First-principles data

clean Si(100)-p(2×2) with buckled dimers, C atom (bonded to 2 H, N and C) of intact adsorbed EtNH2, at a coverage of 0.85/nm²
functional: r2SCAN ΔSCF on r2SCAN+rVV10 geometries
binding energy Eb of the carbon 1s level with respect to the vacuum level of the surface without adsorbates (calibrated to one measured line): 291.69 eV

the reaction Co(tmeda)Cl2* → Co(tmeda)Cl* + Cl* on Si-terminated CoSi2(111) precovered with 8.1 H per nm², 1.49 nm² cell, tmeda: tetramethylethylenediamine
functional: harmonic transition-state theory on RPBE//rev-vdW-DF2
remark: an adsorbed state may be short-lived; it may split as it lands; the layer has a lower arrangement that the search missed; the barrier may be far too high, as the path may not begin at the reactant's lowest pose; the barrier may be far too high, as the top wasn't joined to the reactant; no saddle, as the path falls straight to the products; may be too fast, as any rise to the separated fragments isn't counted
lg(k_fwd/s⁻¹) at 200 °C: 8.4
lg(k_fwd/s⁻¹) at 300 °C: 9.0
lg(k_fwd/s⁻¹) at 400 °C: 9.4

reaction Ir(EtCp)(cod)* → Ir(cyclo[C(CH2CH2)CHCHCHCH])(cod)* + H* on Ir(100), cod: 1,5-cyclooctadiene
functional: harmonic transition-state theory on r2SCAN+rVV10//rev-vdW-DF2
remark: the same calculation in rev-vdW-DF2 missed its lab check on barriers
lg(k_fwd/s⁻¹) at 200 °C: 9.9
lg(k_fwd/s⁻¹) at 300 °C: 10.4
lg(k_fwd/s⁻¹) at 400 °C: 10.7
base-10 logarithm of the reactive sticking coefficient at 300 °C: 0.0

gas-phase reaction GeCl₃I + HI → GeCl₂I₂ + HCl
functional: ωB97M-V//ωB97X-D3(BJ)
remark: this method missed its lab check on activation energies
enthalpy of the singlet transition state relative to the separated reactants at 298 K: 141.4 kJ mol⁻¹

gaseous Nb(O)HEt2, name: diethylhydridooxoniobium
functional: ωB97M-V//ωB97X-D3(BJ)
E(cation, rearranged minimum) − E(cation, neutral geometry): -2.00 eV

In-Ga-Zn oxide (amorphous, 2:3:1 metal atomic ratio), O atom (bonded to 2 In, 1 Ga and 1 Zn; to 2 In and 1 Zn without the defect; 3.14 Å from the defect) at an O vacancy (charge +2; the missing O was bonded to 3 In; nearest metals In at 2.2 Å, In at 2.4 Å, In at 2.7 Å, Ga at 2.8 Å and Zn at 3.3 Å)
functional: HSE06 on r2SCAN geometries
remark: such values missed their lab check; a learned potential made the glass; the sign means little, as η is near 1
¹⁷O quadrupole coupling C_Q (eQV_zz/h): -3.05 MHz

lutetium-doped tetragonal ZrO₂ (space group P42/nmc) with Lu on 6.25% of its cation sites and compensating vacancies on 1.56% of its O sites, on a (111) polar-phase template at 0% epitaxial strain, in its own energetically favored orientation, one Zr₃₀Lu₂O₆₃ quasirandom configuration
functional: HSE06 on r2SCAN+rVV10 geometries
remark: the same calculation in r2SCAN+rVV10 missed its lab check
relative energy (polar Pca2_1 film = 0): 10.3 meV per formula unit

dissociation of adsorbed CH into C and H adatoms on the Al-terminated NiAl(100) surface
functional: rev-vdW-DF2
remark: not checked against measurements
reaction energy relative to isolated adsorbed species, without coadsorbate interactions: -0.13 eV

layered hexagonal (held flat) AlN with C on 4.17% of the anion sites and O on 4.17% of the anion sites, stress-free, Al48C2N44O2 cell
functional: DFT (PBEsol)
remark: not checked against measurements
energy referenced to the wurtzite polymorph: 171.7 meV per formula unit

amorphous gallium-zinc oxide (2:1 Ga:Zn), Zn atom (bonded to 4 O; 3.27 Å from the defect) at an O vacancy (charge +2; the missing O was bonded to 2 Ga and 1 Zn; nearest metals Zn at 2.4 Å, Ga at 2.5 Å, Ga at 2.8 Å, Ga at 2.9 Å and Zn at 3.3 Å)
functional: r2SCAN meta-GGA
remark: not checked against measurements; a learned potential made the glass; without the cell's charged background, about 0.2 eV higher per unit of positive charge; with the core hole its sign may differ
Zn 1s BE shift (initial state only) vs. mean Zn BE of the defect-free film: -0.36 eV
Zn 1s binding energy shift in the initial-state approximation, relative to the same atom without the defect: -0.09 eV

MoP in P6̄m2, Zn diffusing by the vacancy mechanism, Mo-substitutional, in a pair with V_Mo, rich limits at Δμi = 0 or zero vacancy formation energy, whichever is reached first, without other compounds
functional: optB86b-vdW on r2SCAN geometries
remark: the same calculation in r2SCAN missed its lab check; a structure wasn't relaxed in its final electronic state; a saddle isn't fully relaxed; diffusion in real samples may be far faster
Q with thermal equilibrium vacancies (Mo-rich limit): 5.82 eV
Q with thermal equilibrium vacancies (P-rich limit): 4.45 eV

reaction Rh(Me-amd)(CO)2(g) + AlH3(N(CH3)3)(g) → Rh(s) + AlH2(Me-amd)(g) + N(CH3)3(g) + 2 CO(g) + 1/2 H2(g), Me-amd: N,N'-dimethylacetamidinate
functional: rev-vdW-DF2
remark: this method missed its lab check, putting depositions too far uphill
reaction energy without zero-point or thermal corrections: 0.47 eV
reaction free energy at 200 °C with each gas at 1 bar: -1.34 eV
reaction free energy at 300 °C with each gas at 1 bar: -1.68 eV
reaction free energy at 400 °C with each gas at 1 bar: -2.02 eV